{"formula": "BaZrO3", "sg": "I4/mcm", "case": "(100) slab, slab thickness = 9.0 Å", "xc": "r²SCAN", "ionisation energy [eV]": 6.1}
{"formula": "IrMoO5", "sg": "Amm2", "xc": "GGA-PBE", "calculated bandgap [eV]": 0.0}